First-principles data

Task: estimate the HISS result for a vacancy on an N site with O incorporated, near the interface of SiO2 on Si3N4 (at a depth of 1.1 Å in amorphous SiO2 from interface 1) (remark: one site in one model; the defect moves or rebonds away from this site; its rebonding leaves an atom further out short of a bond; not checked against measurements).
Answer: E_reaction (passivation, O2 reservoir) at EF = E_midgap of amorphous Si3N4, negative for exothermic -4.23 eV and energy change on passivating with H2O and liberating H2 (negative if exothermic), EF at mid-gap of amorphous Si3N4 -1.48 eV

Task: estimate the DFT-PBEsol result for the band of the Hf-O stretch of O bonded to Hf and three Zr (mixed with the Zr-O stretch of O bonded to Hf and three Zr; Zr-O stretch of O bonded to Hf and Zr; one mode per cell) at the reacting site before the step O-H* + O-HfCl3* → (O)2HfCl2* + HCl (earlier: HfCl4 binds at O-H and loses Cl as HCl) on OH-terminated monoclinic ZrO2(-111) (4.5 bridging OH nm⁻²) (1.3 nm² surface cell) (remark: not checked against measurements; less sure, as it couples to atoms that were held).
Answer: IR intensity per cell with the field normal to the surface 50 km/mol

Q: What does DFT-HSE06 give for N3≡Ga• + OH near the polar-face SiO2/GaN interface (0.6 Å inside GaN from interface 1, SiO2/GaN on the (0001) Ga face) (remark: one site in one model; one charge is only metastable; a lower structure may be missing; the passivant also bonds to other atoms; this method missed its lab check)?
A: The (+1/0) charge transition level above the VBM of GaN is -0.02 eV.

Q: What does DFT-HSE06 give for a Si substitutional on Ga complexed with a vacant As site in GaAs (charge +1, spin 1/2, about Cs symmetry, nucleus: Si with 3 As at 2.39 Å, part of the defect and with the most spin) (remark: this charge is never the stable one)?
A: The Voronoi spin population of the atom is 0.434 electrons, the local s-channel spin population (PAW-sphere projection) is 0.061 electrons, the p-orbital spin population in the atom's PAW sphere is 0.132 electrons and the d-orbital spin population in the atom's PAW sphere is -0.001 electrons.

Q: What does PBEsol on HSE06 geometries give for a Fe substitutional on Ga complexed with a Mg substitutional on Ga in GaN (charge -1, spin 5/2, about Cs symmetry, nucleus: Ga with 4 N at 1.91 to 1.96 Å, 3.21 Å from the atom with the most spin, mean of 2 alike)?
A: The ⁶⁹Ga quadrupole coupling constant is -10.7 MHz and the Voronoi spin population of the atom is 0.013 electrons.

Task: estimate the PBE0-D3(BJ)//ωB97X-D3(BJ) result for the pre-reactive complex of the abstraction Ga(C2H5)3 + CH3 → Ga(CH3CH)(C2H5)2 + CH4 in the gas phase (spin-1/2 state) (remark: not checked against measurements).
Answer: enthalpy relative to the separated reactants at 298 K -22.3 kJ mol⁻¹

Task: estimate the r2SCAN+rVV10 result for polar orthorhombic (Pca21) ZrO2 with Ge on 6.25% of the cation sites and Sn on 6.25% of the cation sites (fully relaxed, one Zr28Ge2Sn2O64 special quasirandom structure (SQS), single-domain, x_1 along the long axis and x_3 along P, with P referenced to fluorite).
Answer: frozen-ion piezoelectric constant e33 0.52 C/m2, ionic contribution to the piezoelectric coefficient e33 -3.23 C/m2 and frozen-ion elastic constant C33 436 GPa

Task: estimate the DFT-r2SCAN result for a Ge dangling bond back-bonded to three Si atoms near the SiO2/relaxed Si0.75Ge0.25(001) interface (0.5 Å into the Si0.75Ge0.25 from interface 2, total charge 0, reaction: Ge• + H2O → Ge-OH + H) (remark: one path at one site in one model; the released atom ends up bonded, not free; not checked against measurements).
Answer: transition-state energy, ETS, with the bare neutral dangling bond and H2O in the gas phase as the energy zero 0.89 eV and energy of the reaction-path end point relative to the neutral dangling bond and H2O at infinite separation 0.22 eV